First-principles data

gas-phase reaction AlCl2(NEtMe) → AlCl2(NHMe) + C2H4 by PBE0-D3(BJ) => imaginary frequency of the transition state (absolute value) 1345 cm^-1, C-H distance of the breaking bond at the TS 1.639 Å, N-C distance of the breaking bond at the TS 1.537 Å, TS N-H bond distance (bond being made) 1.183 Å
an extra Cu atom in fluorosilicate glass (SiOF) with 7% F, charge +1, mean over cells by PBEsol on r2SCAN geometries (remark: not checked against measurements; the glass is a bond-switching model) => diffusion barrier for 10 Å of travel starting at the global-minimum site 0.63 eV
fluorite calcium difluoride, diffusion of interstitial hydrogen, path: the lowest for long-range travel, charge -1 by DFT-r2SCAN (remark: a rival form or path lies close; not checked against measurements) => migration energy Em at ΔV/V0 = -1.5% (hydrostatic) 0.624 eV, migration energy Em at ΔV/V0 = +1.5% (hydrostatic) 0.550 eV, migration energy at -2% biaxial strain in the (001) plane for the most favorable orientation 0.636 eV, migration energy at +2% biaxial strain in the (001) plane for the most favorable orientation 0.467 eV, Em under [110] uniaxial stress at -1% strain (most favourable orientation) 0.588 eV, Em under [110] uniaxial stress at +1% strain (most favourable orientation) 0.564 eV
trivalent silicon defect bonded to three carbon atoms near the interface of SiO2 on the polar faces of 4H-SiC, 0.8 Å into the 4H-SiC from interface 1, the Si face, (0001), of 4H-SiC against SiO2, total charge +1, reaction: Si-H → bare Si + H in a nearby bond by HISS (remark: one path at one site in one model; a route with other bond changes is lower; an end point may not be fully relaxed; the same calculation in HSE06 missed its lab check) => reverse barrier 0.03 eV